Computed values

We ran r2SCAN+D3(BJ) on monoclinic ordered Sb₂S₁.₅Te₁.₅ in C2/m and found that its lattice parameter along the a axis is 20.63 Å, its b-axis lattice constant is 4.083 Å, its c-axis lattice parameter is 6.934 Å, its density is 5.508 g/cm^3, its mean nearest-neighbour distance is 2.756 Å and its conventional-cell β is 94.30 °.

When tetragonal NaYZn₆P₅ in I4mm is calculated with PBE, the lattice parameter along the a axis is 3.889 Å, the c-axis lattice parameter is 32.25 Å, the density is 4.488 g/cm^3 and the mean nearest-neighbour distance is 2.558 Å.

We ran PBEsol on monoclinic ZrNb₇ in P2/m (under biaxial strain of -1.5% in the (100) plane) and found that its lattice parameter along the a axis is 2.956 Å, its b-axis lattice constant is 9.099 Å, its c-axis lattice parameter is 5.370 Å, its density is 8.655 g/cm^3, its mean nearest-neighbour distance is 2.765 Å and its min. Nb–1NN distance is 2.735 Å.

When cubic cesium lead tribromide is calculated with PBEsol, the lattice parameter along the a axis is 5.878 Å, the density is 4.741 g/cm^3, the mean nearest-neighbour distance is 3.182 Å, the min. Cs–1NN distance is 4.156 Å and the distance from Cs to its farthest first-shell neighbor is 4.156 Å. Experiment gives it a = 5.874 Å (cubic perovskite). Experiment gives CsPbBr3 (orthorhombic, Pnma) a density of 4.87 g/cm³ (300 K).

We ran PBEsol on tetragonal Ba₂TaSnO₆ in P4/mmm (under biaxial strain of +1.5% in the (001) plane) and found that its lattice parameter along the a axis is 4.165 Å, its c-axis lattice parameter is 16.39 Å, its density is 7.828 g/cm^3, its mean nearest-neighbour distance is 2.221 Å and its out-of-plane strain ε_⊥ for the (001) orientation is -0.752 %.

When a sheet of Sb4SSe2Te3 is calculated with PBE, the lattice parameter along the a axis is 4.167 Å, the b-axis lattice constant is 7.227 Å, the mean nearest-neighbour distance is 2.902 Å and the thickness between the outermost atoms is 7.084 Å.

When monoclinic SnHgSe₂ in Cm is calculated with PBE+D3(BJ), the lattice parameter along the a axis is 11.74 Å, the b-axis lattice constant is 4.118 Å, the c-axis lattice parameter is 4.634 Å, the density is 7.533 g/cm^3, the mean nearest-neighbour distance is 2.664 Å and the conventional-cell β is 110.1 °.

We ran PBEsol on orthorhombic ordered HfSn₀.₅Ge₀.₅O₄ in Immm (under uniaxial strain of -2.4% in the [100] direction) and found that its lattice parameter along the a axis is 6.092 Å, its b-axis lattice constant is 6.725 Å, its c-axis lattice parameter is 6.735 Å, its density is 8.139 g/cm^3, its mean nearest-neighbour distance is 1.968 Å and its min. Hf–1NN distance is 2.026 Å.

When rhombohedral RhPt in R3̄m is calculated with PBEsol, the lattice parameter along the a axis is 2.726 Å, the c-axis lattice parameter is 13.31 Å, the density is 17.33 g/cm^3, the mean nearest-neighbour distance is 2.720 Å, the min. Rh–1NN distance is 2.720 Å and the distance from Rh to its farthest first-shell neighbor is 2.726 Å.

When trigonal Ta₃Mo₃Al₂C₄ in P3m1 is calculated with PBEsol, the lattice parameter along the a axis is 3.053 Å, the c-axis lattice parameter is 18.74 Å, the density is 10.24 g/cm^3 and the mean nearest-neighbour distance is 2.246 Å.

When tetragonal Hf₁₀NiBi₅ in I422 is calculated with PBE, the lattice parameter along the a axis is 11.24 Å and the c-axis lattice parameter is 5.623 Å.

When cubic TiPtSi in F4̄3m (at 16 GPa) is calculated with PBE, the lattice parameter along the a axis is 5.745 Å, the density is 9.495 g/cm^3, the mean nearest-neighbour distance is 2.488 Å and the average Ti-site bond length (4 nearest neighbors) is 2.488 Å.

When rhombohedral ordered In₀.₈Ga₀.₂As₀.₂Sb₀.₈ in R3̄m is calculated with r2SCAN, the lattice parameter along the a axis is 4.170 Å, the c-axis lattice parameter is 52.27 Å, the density is 6.903 g/cm^3 and the mean nearest-neighbour distance is 2.920 Å.

We ran PBE on tetragonal ordered Hf₀.₂₅Zr₀.₇₅N in P4/mmm and found that its lattice parameter along the a axis is 3.241 Å, its c-axis lattice parameter is 9.156 Å, its density is 8.776 g/cm^3, its mean nearest-neighbour distance is 2.273 Å, its min. Hf–1NN distance is 2.257 Å and its distance from Hf to its farthest first-shell neighbor is 2.292 Å.

When SrCa6Cd in P4/mmm (+1.6% biaxial strain in the (001) plane) is calculated with PBEsol, the lattice parameter along the a axis is 5.705 Å, the c-axis lattice parameter is 9.296 Å, the density is 2.417 g/cm^3, the mean nearest-neighbour distance is 3.579 Å, the min. Cd–1NN distance is 3.468 Å and the distance from Cd to its farthest first-shell neighbor is 3.468 Å.

We ran PBE on tetragonal Ca₃LaFe₈ in P4̄m2 and found that its lattice parameter along the a axis is 4.090 Å and its c-axis lattice parameter is 13.51 Å.

We ran PBEsol on orthorhombic CGeSi₄ in Imm2 (under uniaxial strain of +1.5% in the [100] direction) and found that its lattice parameter along the a axis is 3.641 Å, its b-axis lattice constant is 3.580 Å, its c-axis lattice parameter is 15.44 Å, its density is 3.251 g/cm^3, its mean nearest-neighbour distance is 2.174 Å and its min. Ge–1NN distance is 2.323 Å.

We ran PBE on Cs3Cl2Br in P-3m1 and found that its lattice parameter along the a axis is 6.026 Å, its c-axis lattice parameter is 7.446 Å, its density is 3.897 g/cm^3 and its mean nearest-neighbour distance is 3.655 Å.

When orthorhombic NiCu₇ in Cmmm is calculated with PBE, the lattice parameter along the a axis is 5.115 Å, the b-axis lattice constant is 7.162 Å, the c-axis lattice parameter is 5.114 Å, the density is 8.926 g/cm^3 and the mean nearest-neighbour distance is 2.541 Å.

We ran PBEsol on orthorhombic ordered Cd₀.₅Mg₁.₅SnO₄ in Imm2 and found that its lattice parameter along the a axis is 6.144 Å, its b-axis lattice constant is 6.327 Å, its c-axis lattice parameter is 8.784 Å, its density is 5.356 g/cm^3, its mean nearest-neighbour distance is 2.058 Å and its min. O–1NN distance is 2.032 Å.

We ran PBEsol on monoclinic CrPd₃Co₂O₆ in C2/m and found that its lattice parameter along the a axis is 4.911 Å, its b-axis lattice constant is 8.506 Å, its c-axis lattice parameter is 6.160 Å, its density is 7.834 g/cm^3, its mean nearest-neighbour distance is 1.921 Å and its conventional-cell β is 105.4 °.

We ran r2SCAN on SrCa3Zn2N4 in Amm2 (-0.75% biaxial strain in the (001) plane) and found that its lattice parameter along the a axis is 5.134 Å, its b-axis lattice constant is 5.143 Å, its c-axis lattice parameter is 12.65 Å, its density is 3.923 g/cm^3, its mean nearest-neighbour distance is 2.076 Å and its min. Sr–1NN distance is 2.525 Å.

When tetragonal Ba₂BiTaO₆ in P4/mmm is calculated with PBE, the lattice parameter along the a axis is 4.323 Å, the c-axis lattice parameter is 8.718 Å, the density is 7.752 g/cm^3 and the mean nearest-neighbour distance is 2.272 Å.

When tetragonal Ba₂CaReS₆ in I4/m (under uniaxial strain of -2% in the [001] direction) is calculated with PBEsol, the lattice parameter along the a axis is 6.902 Å, the c-axis lattice parameter is 9.976 Å, the density is 4.845 g/cm^3, the mean nearest-neighbour distance is 2.534 Å, the min. S–1NN distance is 2.339 Å and the distance from S to its farthest first-shell neighbor is 2.342 Å.

We ran PBEsol on tetragonal CuInO₂ (copper indium oxide) in P4mm (at 6 GPa) and found that its lattice parameter along the a axis is 3.897 Å, its mean nearest-neighbour distance is 2.063 Å, its min. Cu–1NN distance is 1.950 Å and its distance from Cu to its farthest first-shell neighbor is 1.950 Å.

When Fe9PtPd2 in P4/mmm (-0.5% biaxial strain in the (001) plane) is calculated with PBEsol, the lattice parameter along the a axis is 3.666 Å, the c-axis lattice parameter is 11.15 Å, the density is 10.09 g/cm^3, the mean nearest-neighbour distance is 2.592 Å, the min. Fe–1NN distance is 2.592 Å and the distance from Fe to its farthest first-shell neighbor is 2.615 Å.

When 2H-niobium disulphide in P6₃/mmc is calculated with PBE+D3(BJ), the lattice parameter along the a axis is 3.303 Å, the c-axis lattice parameter is 11.89 Å, the density is 4.641 g/cm^3, the mean nearest-neighbour distance is 2.465 Å, the min. S–1NN distance is 2.465 Å and the distance from S to its farthest first-shell neighbor is 2.465 Å. When NbS2 (P63/mmc) is measured, a = 3.31, c = 11.89 Å (2H) and the density is 4.41 g/cm³ (hexagonal).

We ran PBE+D3(BJ) on monoclinic MoReTe₄ in Cm and found that its lattice parameter along the a axis is 14.16 Å, its b-axis lattice constant is 3.391 Å, its c-axis lattice parameter is 6.148 Å, its density is 9.045 g/cm^3, its mean nearest-neighbour distance is 2.685 Å and its conventional-cell β is 99.79 °.

When monoclinic ZnSnSi₂O₇ in C2 is calculated with PBEsol, the lattice parameter along the a axis is 6.527 Å, the b-axis lattice constant is 8.350 Å, the c-axis lattice parameter is 4.715 Å, the density is 4.696 g/cm^3, the mean nearest-neighbour distance is 1.702 Å and the conventional-cell β is 104.2 °.

We ran PBEsol on monoclinic IrNi₃Si₄ in Pm and found that its lattice parameter along the a axis is 5.186 Å, its b-axis lattice constant is 3.356 Å, its c-axis lattice parameter is 5.745 Å, its density is 7.982 g/cm^3, its mean nearest-neighbour distance is 2.302 Å and its conventional-cell β is 90.03 °.

When rhombohedral MnO (manganese monoxide) in R3̄m (under biaxial strain of -3% in the (0001) plane) is calculated with PBE, the lattice parameter along the a axis is 3.089 Å, the c-axis lattice parameter is 7.698 Å, the density is 5.555 g/cm^3, the mean nearest-neighbour distance is 2.197 Å, the min. Mn–1NN distance is 2.197 Å and the distance from Mn to its farthest first-shell neighbor is 2.197 Å. When unstrained MnO (NaCl type, rhombohedrally distorted, R-3m) is measured, a = 4.45 Å. When unstrained MnO (rock salt, Fm-3m) is measured, the density is 5.365 g/cm³ (298 K, X-ray).

When hexagonal Ni₂Ge (dinickel germanide) in P6₃/mmc is calculated with r2SCAN, the lattice parameter along the a axis is 3.981 Å, the c-axis lattice parameter is 5.031 Å, the density is 9.138 g/cm^3 and the mean nearest-neighbour distance is 2.371 Å. Experimentally, Ni2Ge (P63/mmc) has a = 3.96 Å (NiAs type).